{"compound": "(O₂)_i in a-InGaZnO₄ (270 K/ps quench)", "system": "located by a void, where at net charge 0 it sits as triplet molecular O₂, one O free of metal bonds and the other forming a 2.52 Å In–O bond, electron chemical potential at the CBM, gaseous O₂ as reference state", "method": "HISS", "remark": "a learned potential made the glass; not checked against measurements, and a related check on crystals missed; without dispersion; one site in one model", "formation energy (charge 0) [eV]": 0.85, "formation energy (charge -1) [eV]": -0.33, "formation energy (charge -2) [eV]": -0.88}
{"compound": "adsorbed B atom on Mo(321)", "method": "optB88-vdW//rev-vdW-DF2", "remark": "the same calculation in rev-vdW-DF2 missed its lab check", "formation energy (against BH3(g) and H2(g)) [eV]": -1.18}
{"compound": "surface-bound SiI₂OH on silicon-terminated tetragonal MoSi₂(112)", "method": "RPBE//rev-vdW-DF2", "remark": "the same calculation in rev-vdW-DF2 missed its lab check; some starts fell apart, so it may be short-lived", "formation energy (against H2O(g), SiH4(g), HI(g) and H2(g)) [eV]": -2.30}
{"compound": "SiHOC(CH₃)(CHC(CH₃)(O)) surface species on (011)-oriented, Si-terminated IrSi (axes chosen so that b < a < c)", "method": "RPBE//rev-vdW-DF2", "remark": "the same calculation in rev-vdW-DF2 missed its lab check", "formation energy (against CH4(g), H2O(g), SiH4(g) and H2(g)) [eV]": 4.31}